{"compound": "Hf2SrSnO6", "space_group": "P4/mmm, #123", "method": "DFT (PBEsol)", "formation energy [eV/atom]": -2.90}
{"compound": "LiBiSn2O6", "space_group": "R3", "method": "SevenNet-0 (machine-learned potential)", "formation energy [eV/atom]": -1.59}
{"compound": "AgCo", "space_group": "P4/mmm, #123", "method": "SCAN", "remark": "doubtful: it includes the strain energy of another functional's geometry", "formation energy [eV/atom]": 0.39}
{"compound": "NbRuSr2O6", "space_group": "P4/mmm, #123", "method": "MACE-MPA-0 (machine-learned potential)", "formation energy [eV/atom]": -2.48}
{"compound": "tantalum diboride", "space_group": "P6_3/mmc, #194", "measured": "TaB2 (P6/mmm): formation enthalpy = -209.3 kJ/mol, or -0.7231 eV/atom (298 K)", "method": "MACE-MPA-0 (machine-learned potential)", "formation energy [eV/atom]": -0.68}
{"compound": "WTa5N3", "space_group": "Cm, #8", "method": "MACE-MPA-0 (machine-learned potential)", "formation energy [eV/atom]": -0.79}
{"compound": "TiTaC2", "space_group": "P-6m2", "method": "DFT (PBEsol)", "formation energy [eV/atom]": -0.58}
{"compound": "InAg", "space_group": "P4mm, #99", "system": "Cmm2 starting geometry", "method": "DFT (PBE)", "formation energy [eV/atom]": 0.02}
{"compound": "Y2LuLaO6", "space_group": "Pm, #6", "method": "DFT (PBE)", "remark": "doubtful: it includes the strain energy of another functional's geometry", "formation energy [eV/atom]": -3.44}
{"compound": "AlCo2Nb", "space_group": "P4/mmm, #123", "method": "WC", "remark": "doubtful: it includes the strain energy of another functional's geometry", "formation energy [eV/atom]": -0.37}
{"compound": "TlMgLaMoO6", "space_group": "F-43m", "method": "DFT-LDA", "remark": "doubtful: it includes the strain energy of another functional's geometry", "formation energy [eV/atom]": -2.58}
{"compound": "Zn5S4Se", "space_group": "Immm, #71", "method": "DFT-LDA", "formation energy [eV/atom]": -0.61}
{"compound": "B4N3P", "space_group": "P-6m2, #187", "method": "r²SCAN+D3(BJ)", "formation energy [eV/atom]": -0.36}
{"compound": "BiI3", "space_group": "P-31m", "measured": "BiI3 (R-3): formation enthalpy = -151 kJ/mol (298 K)", "method": "DFT (PBE)", "remark": "doubtful: it includes the strain energy of another functional's geometry", "formation energy [eV/atom]": -0.60}
{"compound": "Ba3SnTi2O9", "space_group": "Cmmm", "method": "DFT (r2SCAN)", "formation energy [eV/atom]": -3.09}
{"compound": "MgSnO2", "space_group": "Aem2, #39", "method": "rev-vdW-DF2", "formation energy [eV/atom]": -2.02}
{"compound": "Sn2Mo2N5F5", "space_group": "Pm", "method": "PET-MAD-S 1.6 (machine-learned potential)", "formation energy [eV/atom]": -1.04}
{"compound": "GaMgInO4", "space_group": "R3m", "method": "DFT (r2SCAN)", "formation energy [eV/atom]": -2.25}
{"compound": "Sn4Si3C", "space_group": "P3m1, #156", "method": "MS2", "formation energy [eV/atom]": 0.70}
{"compound": "WV2P3", "space_group": "P-62c, #190", "method": "DFT (r2SCAN)", "remark": "doubtful", "formation energy [eV/atom]": -0.75}
{"compound": "TiHf3C4", "space_group": "Pmmm, #47", "method": "DFT (PBEsol)", "formation energy [eV/atom]": -0.97}
{"compound": "Al2V", "space_group": "I4/mmm, #139", "method": "SevenNet-0 (machine-learned potential)", "remark": "not the ground state; doubtful: it relaxed to a cell whose proportions differ from the given one's by over 8%", "formation energy [eV/atom]": -0.21}
{"compound": "HfZr2Ta5Si4", "space_group": "Cmm2", "method": "MACE-MPA-0 (machine-learned potential)", "formation energy [eV/atom]": -0.62}
{"compound": "SrAl2ZrO6", "space_group": "R32", "method": "rev-vdW-DF2", "remark": "doubtful: it includes the strain energy of another functional's geometry", "formation energy [eV/atom]": -3.27}